[optPBE-vdW] Sn3Ge2Si2 [P1, #1], neutral Ge-on-Sn antisite (Ge(Sn)) (next to 3 Ge and 1 Sn), 28 atoms per supercell, pure elements as reference (remark: doubtful: it includes the strain energy of another functional's geometry): defect formation enthalpy ΔH_f = -0.21 eV
[r2SCAN+rVV10] kotoite-type Co3B2O6, Cu on the Co site (Cu(Co)) (site 1 of 2), site fraction 1/12 (remark: not the ground state): substitution energy E_sub = 0.79 eV